Compound & Space group & Method & Result & experimental value \\
\hline
IOSc & C2/m & r2SCAN+D4 & density 4.61 g/cm³; energy above competing phases -18 meV/atom & - \\
BiF₆K₃ & Fm-3m & DFT (r2SCAN) & density 3.47 g/cm³; energy above competing phases 113 meV/atom; cohesive energy 3.76 eV/atom & - \\
InTe & Fm-3m & r2SCAN+rVV10 & density 6.79 g/cm³; energy above competing phases 48 meV/atom; cohesive energy 2.97 eV/atom; states at Fermi level 0.45 per eV per atom & InTe (I4/mcm): density = 6.29 g/cm³ (298 K) \\
KLiTe & P4/nmm & DFT (r2SCAN) & density 3.19 g/cm³; energy above competing phases -57 meV/atom; cohesive energy 2.83 eV/atom & - \\